Calculated properties

Ga6Ge5 (space group R-3c), elements: metals by DFT (r2SCAN) -> minimum swap energy ΔE_swap over pairs of unlike atoms 0.37 eV